Computed values

orthorhombic Y$_3$MgAgAu$_2$Al$_2$ (Amm2) was studied in r2SCAN, where its n(Y 4d) per atom summed over filled states equals 2.2, its occupied Y 4d band center relative to the Fermi level equals -2.26 eV, its n(Ag 4d) per atom summed over filled states equals 9.7, its occupied Ag 4d band center relative to the Fermi level equals -5.67 eV, its n(Au 5d) per atom summed over filled states equals 9.5 and its occupied Au 5d band center relative to the Fermi level equals -5.27 eV. monoclinic Rb$_2$CdBr$_4$ (P2$_1$/m) was studied in r2SCAN+rVV10, where its n(Rb 4p) per atom summed over filled states equals 6.0, its mean energy of the filled rubidium 4p states measured from the valence band edge equals -9.26 eV, its n(Cd 4d) per atom summed over filled states equals 10, its mean energy of the filled cadmium 4d states measured from the valence band edge equals -7.08 eV, its n(Br 4p) per atom summed over filled states equals 5.7 and its mean energy of the filled bromine 4p states measured from the valence band edge equals -1.11 eV. orthorhombic HfTa$_2$Sb (Cmcm) was studied in r2SCAN, where its n(Hf 5d) per atom summed over filled states equals 3.3, its occupied Hf 5d band center relative to the Fermi level equals -2.34 eV, its n(Ta 5d) per atom summed over filled states equals 4.1, its occupied Ta 5d band center relative to the Fermi level equals -2.03 eV, its n(Sb 5s) per atom summed over filled states equals 1.4 and its occupied Sb 5s band center relative to the Fermi level equals -10.88 eV. orthorhombic ordered Cs$_{0.5}$Li$_{0.5}$GdO$_2$ (Cmcm) was studied in r2SCAN, where its n(O 2p) per atom summed over filled states equals 5.0 and its mean energy of the filled oxygen 2p states measured from the valence band edge equals -1.32 eV. Within r2SCAN, tetragonal HfPdAs$_2$ (P4/nmm) is found to have a n(Hf 5d) per atom summed over filled states of 3.0, an occupied Hf 5d band center relative to the Fermi level of -3.30 eV, a n(Pd 4d) per atom summed over filled states of 9.3, an occupied Pd 4d band center relative to the Fermi level of -3.18 eV, a n(As 4s) per atom summed over filled states of 1.6 and an occupied As 4s band center relative to the Fermi level of -11.56 eV. orthorhombic LaYCu$_4$ (Immm) was studied in r2SCAN, where its n(La 5d) per atom summed over filled states equals 2.5, its occupied La 5d band center relative to the Fermi level equals -2.41 eV, its n(La 4f) per atom summed over filled states equals 0.2, its occupied La 4f band center relative to the Fermi level equals -1.95 eV, its n(Y 4d) per atom summed over filled states equals 2.1 and its occupied Y 4d band center relative to the Fermi level equals -2.23 eV. monoclinic RbYGeSe$_3$ (P2$_1$/m) was studied in r2SCAN+rVV10, where its n(Se 4p) per atom summed over filled states equals 4.7 and its mean energy of the filled selenium 4p states measured from the valence band edge equals -2.18 eV. rhombohedral ThHfCo$_2$H$_6$ (R$\bar{3}$m) was studied in r2SCAN, where its n(Th 6d) per atom summed over filled states equals 2.6, its occupied Th 6d band center relative to the Fermi level equals -4.34 eV, its n(Th 5f) per atom summed over filled states equals 0.6, its occupied Th 5f band center relative to the Fermi level equals -2.71 eV, its n(Hf 5d) per atom summed over filled states equals 3.1 and its occupied Hf 5d band center relative to the Fermi level equals -3.25 eV. Within r2SCAN, Sc2ZrInN (P4/mmm) is found to have a n(In 5p) per atom summed over filled states of 2.7, an occupied In 5p band center relative to the Fermi level of -2.38 eV, a n(N 2p) per atom summed over filled states of 4.2 and an occupied N 2p band center relative to the Fermi level of -4.79 eV. tetragonal SrPd$_2$InSi (P4/nmm) was studied in r2SCAN, where its n(Si 3p) per atom summed over filled states equals 3.0 and its occupied Si 3p band center relative to the Fermi level equals -3.26 eV. cubic Mn$_2$TiGe (Fm$\bar{3}$m) was studied in r2SCAN, where its n(Ge 4p) per atom summed over filled states equals 3.4 and its occupied Ge 4p band center relative to the Fermi level equals -3.96 eV. Within r2SCAN, rhombohedral CaScIn$_4$O$_8$ (R3m) is found to have a n(Sc 3d) per atom summed over filled states of 1.1, an occupied Sc 3d band center relative to the Fermi level of -5.82 eV, a n(In 5s) per atom summed over filled states of 0.7, an occupied In 5s band center relative to the Fermi level of -7.22 eV, a n(In 5p) per atom summed over filled states of 0.7 and an occupied In 5p band center relative to the Fermi level of -6.04 eV. Within r2SCAN+U+rVV10, rhombohedral AgVI$_3$ (R$\bar{3}$) is found to have a n(Ag 4d) per atom summed over filled states of 9.9, a mean energy of the filled silver 4d states measured from the valence band edge of -3.39 eV, a n(V 3d) per atom summed over filled states of 3.7, a mean energy of the filled vanadium 3d states measured from the valence band edge of -0.92 eV, a n(I 5p) per atom summed over filled states of 5.4 and a mean energy of the filled iodine 5p states measured from the valence band edge of -2.55 eV. orthorhombic SrZnGaAl$_2$ (Imm2) was studied in r2SCAN, where its n(Al 3p) per atom summed over filled states equals 2.6 and its occupied Al 3p band center relative to the Fermi level equals -2.94 eV. Within r2SCAN, Mg7Ag3 (C2/m) is found to have a n(Ag 4d) per atom summed over filled states of 9.9 and an occupied Ag 4d band center relative to the Fermi level of -5.46 eV. Within r2SCAN+rVV10, monoclinic Tl$_2$SrPaBr$_8$ (P2/m) is found to have a n(Tl 6s) per atom summed over filled states of 2.0, a mean energy of the filled thallium 6s states measured from the valence band edge of -4.66 eV, a n(Tl 6p) per atom summed over filled states of 0.8, a n(Pa 6d) per atom summed over filled states of 2.2, a n(Pa 5f) per atom summed over filled states of 1.8 and a mean energy of the filled protactinium 5f states measured from the valence band edge of -1.26 eV. monoclinic Ba$_2$Ir$_2$Sn (C2/c) was studied in r2SCAN, where its n(Ba 5p) per atom summed over filled states equals 6.0, its occupied Ba 5p band center relative to the Fermi level equals -13.58 eV, its n(Ir 5d) per atom summed over filled states equals 8.4, its occupied Ir 5d band center relative to the Fermi level equals -2.25 eV, its n(Sn 5s) per atom summed over filled states equals 1.6 and its occupied Sn 5s band center relative to the Fermi level equals -7.59 eV. Within r2SCAN+U, tetragonal Rb$_4$CoO$_4$ (P4$_2$/nmc) is found to have a n(Rb 4p) per atom summed over filled states of 6.0, a mean energy of the filled rubidium 4p states measured from the valence band edge of -10.37 eV, a n(Co 3d) per atom summed over filled states of 6.7, a mean energy of the filled cobalt 3d states measured from the valence band edge of -4.67 eV, a n(O 2p) per atom summed over filled states of 5.2 and a mean energy of the filled oxygen 2p states measured from the valence band edge of -1.37 eV. tetragonal La$_2$Pt$_3$Al$_4$Sn (P$\bar{4}$m2) was studied in r2SCAN, where its n(La 5d) per atom summed over filled states equals 2.2, its occupied La 5d band center relative to the Fermi level equals -2.37 eV, its n(La 4f) per atom summed over filled states equals 0.2, its occupied La 4f band center relative to the Fermi level equals -1.91 eV, its n(Pt 5d) per atom summed over filled states equals 9.0 and its occupied Pt 5d band center relative to the Fermi level equals -3.60 eV. Within r2SCAN, rhombohedral AgPd$_4$O$_8$ (R$\bar{3}$m) is found to have a n(Ag 4d) per atom summed over filled states of 9.8, an occupied Ag 4d band center relative to the Fermi level of -2.78 eV, a n(Pd 4d) per atom summed over filled states of 8.0, an occupied Pd 4d band center relative to the Fermi level of -4.78 eV, a n(O 2p) per atom summed over filled states of 4.8 and an occupied O 2p band center relative to the Fermi level of -4.82 eV. Within r2SCAN, monoclinic La$_2$Pd$_3$Ge$_2$ (C2/m) is found to have a n(Ge 4s) per atom summed over filled states of 1.4, an occupied Ge 4s band center relative to the Fermi level of -8.66 eV, a n(Ge 4p) per atom summed over filled states of 2.8 and an occupied Ge 4p band center relative to the Fermi level of -2.78 eV. Within r2SCAN+rVV10, CeCl3·7H2O (P-1) is found to have a n(H 1s) per atom summed over filled states of 0.4, a mean energy of the filled hydrogen 1s states measured from the valence band edge of -9.49 eV, a n(Cl 3p) per atom summed over filled states of 5.6 and a mean energy of the filled chlorine 3p states measured from the valence band edge of -3.57 eV. Within r2SCAN, tetragonal RuRhAl$_2$ (P4/mmm) is found to have a n(Ru 4d) per atom summed over filled states of 7.7, an occupied Ru 4d band center relative to the Fermi level of -2.04 eV, a n(Rh 4d) per atom summed over filled states of 8.5, an occupied Rh 4d band center relative to the Fermi level of -2.82 eV, a n(Al 3p) per atom summed over filled states of 2.0 and an occupied Al 3p band center relative to the Fermi level of -3.88 eV. orthorhombic SnGe$_5$Te$_7$ (Cmc2$_1$) was studied in r2SCAN+rVV10, where its n(Te 5s) per atom summed over filled states equals 1.8, its occupied Te 5s band center relative to the Fermi level equals -11.16 eV, its n(Te 5p) per atom summed over filled states equals 4.1 and its occupied Te 5p band center relative to the Fermi level equals -2.78 eV. Ce₂PbCs₂Se₆ (C2/m) was studied in r2SCAN+rVV10, where its n(Ce 4f) per atom summed over filled states equals 1.0, its mean energy of the filled cerium 4f states measured from the valence band edge equals -0.68 eV, its n(Se 4p) per atom summed over filled states equals 4.6 and its mean energy of the filled selenium 4p states measured from the valence band edge equals -1.36 eV. orthorhombic KCuHfSe$_2$S (Cmcm) was studied in r2SCAN, where its n(K 3p) per atom summed over filled states equals 6.0, its mean energy of the filled potassium 3p states measured from the valence band edge equals -14.29 eV, its n(Cu 3d) per atom summed over filled states equals 9.7, its mean energy of the filled copper 3d states measured from the valence band edge equals -2.42 eV, its n(Hf 5d) per atom summed over filled states equals 2.7 and its n(Se 4p) per atom summed over filled states equals 4.8. Within r2SCAN, orthorhombic Ta$_3$S$_2$ (Aem2) is found to have a n(Ta 5d) per atom summed over filled states of 3.9, an occupied Ta 5d band center relative to the Fermi level of -2.69 eV, a n(S 3p) per atom summed over filled states of 4.4 and an occupied S 3p band center relative to the Fermi level of -4.72 eV. Within r2SCAN, Sc6P3SeS2 (C2/m) is found to have a n(Sc 3d) per atom summed over filled states of 1.9, an occupied Sc 3d band center relative to the Fermi level of -3.46 eV, a n(P 3p) per atom summed over filled states of 4.1, an occupied P 3p band center relative to the Fermi level of -3.57 eV, a n(Se 4p) per atom summed over filled states of 4.8 and an occupied Se 4p band center relative to the Fermi level of -4.81 eV. Within r2SCAN+rVV10, triclinic C$_8$H$_{14}$O$_8$ (P$\bar{1}$) is found to have a n(C 2p) per atom summed over filled states of 2.5, a mean energy of the filled carbon 2p states measured from the valence band edge of -4.64 eV, a n(H 1s) per atom summed over filled states of 0.6, a mean energy of the filled hydrogen 1s states measured from the valence band edge of -4.95 eV, a n(O 2p) per atom summed over filled states of 4.6 and a mean energy of the filled oxygen 2p states measured from the valence band edge of -3.21 eV. Within r2SCAN, Y3AgAl3Si2 (P-62m) is found to have a n(Y 4d) per atom summed over filled states of 2.2, an occupied Y 4d band center relative to the Fermi level of -2.60 eV, a n(Ag 4d) per atom summed over filled states of 9.7, an occupied Ag 4d band center relative to the Fermi level of -6.28 eV, a n(Al 3p) per atom summed over filled states of 2.3 and an occupied Al 3p band center relative to the Fermi level of -3.50 eV. Within r2SCAN, KBeMnSe3 (Cmcm) is found to have a n(K 3p) per atom summed over filled states of 6.0, an occupied K 3p band center relative to the Fermi level of -14.37 eV, a n(Mn 3d) per atom summed over filled states of 5.3, an occupied Mn 3d band center relative to the Fermi level of -3.48 eV, a n(Se 4p) per atom summed over filled states of 4.7 and an occupied Se 4p band center relative to the Fermi level of -2.90 eV. Rb4NaTl3Br8 (R-3m) was studied in r2SCAN+rVV10, where its n(Rb 4p) per atom summed over filled states equals 6.0, its mean energy of the filled rubidium 4p states measured from the valence band edge equals -9.54 eV, its n(Tl 6s) per atom summed over filled states equals 2.0, its mean energy of the filled thallium 6s states measured from the valence band edge equals -3.22 eV, its n(Tl 6p) per atom summed over filled states equals 0.8 and its n(Br 4p) per atom summed over filled states equals 5.6.